DFT results

monoclinic In$_{2}$AlSc$_{3}$N$_{6}$ [C2/m] by LDA -> computed direct band gap 0.854 eV
tetragonal Hf$_{4}$ScN$_{5}$ (001) surface [I4/m], film 6.8 angstroms in thickness by PBE -> work function Φ 2.22 eV
PbSnO2 [Imma], sheet, 2 layers by rev-vdW-DF2 -> E$_{vac}$ − E$_{VBM}$ 4.48 eV
GeSiO4 [F222] by HSE06@PBE -> computed band-gap energy 5.33 eV